Computed values

[PBEsol] spinel MgGa2O4 (space group Fd-3m), -1% biaxial strain in the (001) plane: static dielectric constant = 10.0; vs observed: unstrained MgGa2O4 (spinel, Fd-3m): static permittivity 11.7
[PBEsol] β-quartz-type beryllium fluoride: static dielectric constant = 3.4
[PBEsol] Al2InP3 (space group P3m1, trigonal), (0001)-plane biaxial strain: -3.6%: static dielectric constant = 11.2
[PBEsol] B4 magnesium selenide: static dielectric constant = 7.3
[PBEsol] lanthanum copper oxyselenide (LaCuOSe) (space group P4/nmm, tetragonal), (001)-plane biaxial strain: -0.8%: static dielectric constant = 19.8
[PBEsol] InAl2Sc3N6 (space group P31m, trigonal): static dielectric constant = 12.7
[PBEsol] KPt2S3 (space group R-3m) (remark: doubtful): static dielectric constant = 11.6
[PBEsol] orthorhombic calcium chloride (space group Pnnm, orthorhombic), (100)-plane biaxial strain: +1%: static dielectric constant = 7.2; vs observed: unstrained CaCl2 (deformed rutile, Pnnm): static permittivity 10.5
[r2SCAN+D3(BJ)-ATM] H2CdO2 (space group P-3m1), -0.5% uniaxial strain along [0001]: static dielectric constant = 7.5
[PBE] MgY2S4 (space group P-6m2), on the lattice of MgY2Se4: static dielectric constant = 19.5
[PBEsol] InCsO2 (space group P63/mmc, hexagonal), at p = 16 GPa: static dielectric constant = 10.2
[PBEsol] wurtzite BeO (space group P63mc), -0.5% biaxial strain in the (0001) plane: static dielectric constant = 7.0; vs observed: unstrained BeO (wurtzite, P63mc): static permittivity 6.5 (293 K, at 1 MHz)